Crystal, Symmetry, Functional, Remark, ΔE_f [eV atom⁻¹], experiment
monoclinic W₂ZnMgO₈, #3, DFT (PBE), -, -2.19, -
hexagonal CoCuP, #189, DFT-LDA, doubtful: it includes the strain energy of another functional's geometry, -0.12, -
orthorhombic Ni₆CoCa₂P₄, #31, DFT (PBE), -, -0.74, -
orthorhombic NiPdB₂, #31, DFT (PBE), doubtful: it includes the strain energy of another functional's geometry, -0.07, -
Nb3Fe8Al, P3m1, DFT (PBE), -, -0.19, -
tetragonal lanthanum aluminum oxide, #140, LAK, doubtful: it includes the strain energy of another functional's geometry, -3.66, "LaAlO3 (perovskite, R-3c): formation enthalpy -1801.6 kJ/mol (298 K)"
La4N3F3, P2/m, PET-MAD-S 1.6 (machine-learned potential), -, -2.66, -
trigonal CoFe₅Se₆, #164, PET-OMat-S (machine-learned potential), -, -0.08, -
trigonal AlInCu₂O₄, #164, DFT (PBE), -, -1.51, -
hexagonal CoLa₂P₂Se, #187, DFT (PBEsol), -, -0.64, -
tetragonal Co₅Ta₃Si₂, #127, DFT (PBE), -, -0.39, -
monoclinic Mo₅TaN₆, #8, r2SCAN meta-GGA, doubtful: it includes the strain energy of another functional's geometry, -0.56, -
SnMoSe4, P2/m, DFT-LDA, doubtful: it includes the strain energy of another functional's geometry, -0.34, -
orthorhombic NaSbSTe, #25, DFT-LDA, doubtful: it includes the strain energy of another functional's geometry, -0.50, -
orthorhombic Cu₂VTi, #25, DFT (PBE), -, 0.13, -
orthorhombic HgLiPO₄, #62, r2SCAN meta-GGA, doubtful: it includes the strain energy of another functional's geometry, -1.94, -